DFT results

Calculations on the reaction TaH2Cp2* → TaHCp2* + H* on Si-terminated TaSi2(10-12) with optB88-vdW//rev-vdW-DF2 (remark: the same calculation in rev-vdW-DF2 missed its lab check; the barrier may be too low, as DFT didn't follow the whole path; the barrier may be far too high, as the path may not begin at the reactant's lowest pose) yield an activation barrier from the adsorbed reactant of 0.83 eV.

Calculations on the dissociation step *COH → *OH + *C on the (211) facet of Rh with optB88-vdW//rev-vdW-DF2 (remark: the same calculation in rev-vdW-DF2 missed its lab check) yield an activation barrier from the adsorbed reactant of 0.94 eV.

Calculations on cyclo[C(C(C)(CH$_{3}$))CHCHC(C)CHCH]* → cyclo[C(C(C)(CH$_{3}$))CHCC(C)CHCH]* + H* on Ru(10$\bar{1}$1) with r2SCAN+rVV10//rev-vdW-DF2 (remark: the same calculation in rev-vdW-DF2 missed its lab check) yield an activation barrier from the adsorbed reactant of 0.70 eV.

Calculations on the reaction Ta((CH3)3CNH2)N* → TaN* + (CH3)3CNH2* on N-terminated ε-TaN(10-11) with r2SCAN+rVV10//rev-vdW-DF2 (remark: the same calculation in rev-vdW-DF2 missed its lab check) yield an activation barrier from the adsorbed reactant of 1.78 eV.

With rev-vdW-DF2, we obtain for transfer of the N(CH$_{3}$)$_{2}$ ligand from adsorbed Mo(N(CH$_{3}$)$_{2}$) to the Mo(110) surface, giving Mo* and N(CH$_{3}$)$_{2}$* (remark: this method missed its lab check) an activation barrier from the adsorbed reactant of 0.48 eV.

With r2SCAN+rVV10//rev-vdW-DF2, we obtain for the reaction SiF2CH3* → CH3* + SiF2* on Si-terminated hexagonal MoSi2(10-11) (remark: the same calculation in rev-vdW-DF2 missed its lab check) an activation barrier from the adsorbed reactant of 0.46 eV.

With r2SCAN+rVV10//rev-vdW-DF2, we obtain for the reaction BH2OC(CH3)(CHC(CH3)(O))* → BHOC(CH3)(CHC(CH3)(O))* + H* on Ir(111) (remark: the same calculation in rev-vdW-DF2 missed its lab check; the barrier may be far too high, as the path may not begin at the reactant's lowest pose; an earlier saddle may be higher) an activation barrier from the adsorbed reactant of 0.46 eV and an energy of the transition state relative to the gas-phase reactant of -2.24 eV.

Calculations on the reaction W((CH3)3CN)(N(CH3)2)* → W(N(CH3)2)* + (CH3)3CN* on Si-terminated tetragonal WSi2(112) with RPBE//rev-vdW-DF2 yield an activation barrier from the adsorbed reactant of 1.96 eV.